HSE06 gives Ti3SnC (P4/mbm, tetragonal) (remark: doubtful: it includes the strain energy of another functional's geometry) an E_form of -0.66 eV atom⁻¹. r²SCAN+rVV10 gives CaRhGa3 (100) (I4mm, tetragonal) (slab thickness = 10.5 Å) a specific surface energy of 1.23 J m⁻². MS-PBEl gives a Sr substitutional on Y (Sr_Y) (site 3 of 3) in MgY3Ag4 (P4/mmm, tetragonal) (1 out of 12) a density of electronic states g(E) within roughly 0.4 eV on either side of the Fermi level of 0.687 states/eV per atom. r²SCAN+D3(BJ) gives a two-dimensional (2D) nanosheet of Sn4PtS10 (C2/m, monoclinic) (thickness of 2 layers) (remark: doubtful) an electron effective mass m* of 0.53 mₑ.